DFT results

Compound & System & Theory & Remark & net IAO charge on the outer-sphere waters [e] \\
\hline
aqueous [MoF2(OH)3(H2O)]⁻ & octahedral, triplet & ωB97M-V/SMD//B3LYP-D4 with 12 explicit outer waters & - & -0.27 \\
[Ni(C₆H₅O₃)(H₂O)₄]+ in aqueous media & octahedral, triplet, ligand bound by 1 carbonyl O and 1 phenolic O; ligand, in any protonation state: maltolate & ωB97M-V/SMD//B3LYP-D4 with 12 explicit outer waters & - & 0.17 \\
[ScCl(OH)(H₂O)₄]+ in aqueous media & octahedral, singlet & ωB97M-V/SMD//B3LYP-D4 with 12 explicit outer waters & - & 0.41 \\
aqueous-phase [Ag(C₂O₄)(H₂O)₂]− & roughly tetrahedral, singlet, ligand bound by 2 carboxyl O; ligand, in any protonation state: oxalate & ωB97M-V/SMD//B3LYP-D4 with 12 explicit outer waters & - & -0.15 \\
aqueous [MoOF4(H2O)]⁻ & octahedral, doublet & ωB97M-V/SMD//B3LYP-D4 with 12 explicit outer waters & - & -0.09 \\
aqueous-phase [Si(H₂SiO₄)(H₃SiO₄)(OH)₂]− & tetrahedral, singlet, ligand bound by 2 O, protonated at O ×5; ligand, in any protonation state: silicate & ωB97M-V/SMD//B3LYP-D4 with 12 explicit outer waters & - & -0.01 \\
aqueous [ZnF2(OH)(H2O)]⁻ & tetrahedral, singlet & ωB97M-V/SMD//B3LYP-D4 with 12 explicit outer waters & - & -0.28 \\
aqueous [Bi(NH3)(H2O)7]³⁺ & dodecahedral, singlet & ωB97M-V/SMD//B3LYP-D4 with 12 explicit outer waters & - & 0.71 \\
[Ga(NO₃)(OH)(H₂O)₄]+ in aqueous media & octahedral, singlet, ligand bound by 1 O; ligand, in any protonation state: nitrate & ωB97M-V/SMD//B3LYP-D4 with 12 explicit outer waters & - & 0.45 \\
aqueous [Ga(CH4N2S)(H2O)5]³⁺ & octahedral, singlet, ligand bound by 1 S; ligand, in any protonation state: thiourea & ωB97M-V/SMD//B3LYP-D4 with 12 explicit outer waters & - & 0.95 \\
aqueous [Zn(C2H2O2S)(H2O)4] & octahedral, singlet, ligand bound by 1 carboxyl O and 1 thiol S; ligand, in any protonation state: thioglycolate & ωB97M-V/SMD//B3LYP-D4 with 12 explicit outer waters & - & 0.03 \\
aqueous [Co(CH2N5)(H2O)5]²⁺ & octahedral, quintet, ligand bound by 1 ring N; ligand, in any protonation state: 5-aminotetrazolate & ωB97M-V/SMD//B3LYP-D4 with 12 explicit outer waters & a ligand is largely a radical, so the oxidation state is only formal & 0.54 \\
aqueous [Cu(C3H2O4)(OH)]²⁻ & linear, singlet, ligand bound by 1 carboxyl O; ligand, in any protonation state: malonate & ωB97M-V/SMD//B3LYP-D4 with 12 explicit outer waters & - & -0.67 \\
[In(C₆H₁₂NO₄)(H₂O)₃]2+ (solvent: water) & capped octahedral, singlet, ligand bound by 2 alcohol OH, 1 amine N and 1 carboxyl O, protonated at coordinated alcohol O ×2; ligand, in any protonation state: bicinate & ωB97M-V/SMD//B3LYP-D4 with 12 explicit outer waters & - & 0.48 \\
[Ru(C₇H₆N₂)(H₂O)₅]³⁺ in aqueous solution & octahedral, doublet, ligand bound by 1 ring N, protonated at ring N; ligand, in any protonation state: benzimidazole & ωB97M-V/SMD//B3LYP-D4 with 12 explicit outer waters & - & 0.90 \\
[Pb(H₂O)₆]2+ (solvent: water) & pentagonal pyramidal, singlet & ωB97M-V/SMD//B3LYP-D4 with 12 explicit outer waters & - & 0.38 \\
[Ni(NH₃)₃(H₂O)₃]2+ (solvent: water) & octahedral, triplet & ωB97M-V/SMD//B3LYP-D4 with 12 explicit outer waters & - & 0.25 \\
[Ta(C₁₀H₁₂N₂O₈)(OH)(H₂O)] in aqueous solution & square antiprismatic, singlet, ligand bound by 2 amine N and 4 carboxyl O; ligand, in any protonation state: ethylenediaminetetraacetate & ωB97M-V/SMD//B3LYP-D4 with 12 explicit outer waters & - & -0.06 \\
[Zr(O₂)(OH)₂(H₂O)₂] in aqueous solution & roughly trigonal prismatic, singlet, ligand bound by 2 O; ligand, in any protonation state: peroxide & ωB97M-V/SMD//B3LYP-D4 with 12 explicit outer waters & - & 0.01 \\
[Hf(HPO₄)(OH)₂(H₂O)₃] in aqueous solution & pentagonal bipyramidal, singlet, ligand bound by 2 phosphoryl O, protonated at phosphoryl O; ligand, in any protonation state: phosphate & ωB97M-V/SMD//B3LYP-D4 with 12 explicit outer waters & - & 0.19 \\
[Ta(CH₄N₂O)(OH)₅] in aqueous solution & octahedral, singlet, ligand bound by 1 carbonyl O; ligand, in any protonation state: urea & ωB97M-V/SMD//B3LYP-D4 with 12 explicit outer waters & - & 0.01 \\
[Ga(NH₂OH)(OH)(H₂O)₄]2+ (solvent: water) & octahedral, singlet, ligand bound by 1 O on N, protonated at amine N; ligand, in any protonation state: hydroxylamine & ωB97M-V/SMD//B3LYP-D4 with 12 explicit outer waters & - & 0.59 \\
[In(C₃H₃NS)(H₂O)₅]³⁺ in aqueous solution & octahedral, singlet, ligand bound by 1 ring N; ligand, in any protonation state: thiazole & ωB97M-V/SMD//B3LYP-D4 with 12 explicit outer waters & - & 0.76 \\
[Cr(C₆H₅O₇)(H₂O)₃] in aqueous solution & octahedral, quartet, ligand bound by 1 alcohol O and 2 carboxyl O, protonated at carboxyl O; ligand, in any protonation state: citrate & ωB97M-V/SMD//B3LYP-D4 with 12 explicit outer waters & - & 0.17 \\
aqueous-phase [Ni(C₆H₅O₇)(H₂O)₃]− & octahedral, triplet, ligand bound by 1 alcohol OH and 2 carboxyl O, protonated at coordinated alcohol O; ligand, in any protonation state: citrate & ωB97M-V/SMD//B3LYP-D4 with 12 explicit outer waters & - & -0.24 \\
[In(C₄H₅NO₄)(H₂O)₄]+ in aqueous media & capped trigonal prismatic, singlet, ligand bound by 1 amine N and 2 carboxyl O; ligand, in any protonation state: iminodiacetate & ωB97M-V/SMD//B3LYP-D4 with 12 explicit outer waters & - & 0.42 \\
[Cd(NH₂OH)(OH)(H₂O)₄]+ in aqueous media & octahedral, singlet, ligand bound by 1 amine N, protonated at O on N; ligand, in any protonation state: hydroxylamine & ωB97M-V/SMD//B3LYP-D4 with 12 explicit outer waters & - & 0.10 \\
aqueous [Ta(HPO4)(OH)4(H2O)]⁻ & octahedral, singlet, ligand bound by 1 phosphoryl O, protonated at phosphoryl O; ligand, in any protonation state: phosphate & ωB97M-V/SMD//B3LYP-D4 with 12 explicit outer waters & - & -0.21 \\
[In(C₄H₄O₄)(H₂O)₅]+ in aqueous media & octahedral, singlet, ligand bound by 1 carboxyl O; ligand, in any protonation state: succinate & ωB97M-V/SMD//B3LYP-D4 with 12 explicit outer waters & - & 0.42 \\
[PdCl₂(H₂O)₂] in aqueous solution & square planar, singlet & ωB97M-V/SMD//B3LYP-D4 with 12 explicit outer waters & - & 0.21 \\
[TiOF(OH)₃]2− in water & square pyramidal, singlet & ωB97M-V/SMD//B3LYP-D4 with 12 explicit outer waters & - & -0.59 \\
aqueous-phase [WOF₄(OH)]− & octahedral, singlet & ωB97M-V/SMD//B3LYP-D4 with 12 explicit outer waters & - & -0.05 \\